Within HSE06, ordered Cs<sub>0.5</sub>Rb<sub>0.5</sub>GdS<sub>2</sub> [P-6m2] is found to have a calculated band gap of 3.19 eV. Within r2SCAN+rVV10, PuLa<sub>3</sub>Tl<sub>4</sub>S<sub>8</sub> [R-3m] is found to have a 6s orbital population per Tl atom (occupied states) of 1.9, a VBM-referenced center of mass of the occupied Tl 6s partial DOS of -4.69 eV, a 6p orbital population per Tl atom (occupied states) of 0.9, a 5d orbital population per La atom (occupied states) of 1.7, a 4f orbital population per La atom (occupied states) of 0.2 and a VBM-referenced center of mass of the occupied La 4f partial DOS of -2.02 eV. Al<sub>2</sub>Pd<sub>9</sub>Hf [P4/mmm] was studied in r²SCAN, where its electronic DOS at the Fermi energy equals 0.54 per eV per atom. Ce<sub>2</sub>Br<sub>2</sub>Cl<sub>3</sub> [C2/m] was studied in r2SCAN+U, where its m*<sub>DOS</sub> (electrons) equals 26 m0, its effective density of states in the conduction band at 300 K equals 3.3e+21 cm⁻³, its energy difference from the first conduction band to the next with the same spin equals 0.25 eV, its hole effective mass m<sub>h</sub>* equals 17 m0, its density-of-states mass m<sub>d</sub>* for holes equals 15 m0 and its valence-band effective DOS at 300 K equals 1.4e+21 cm⁻³.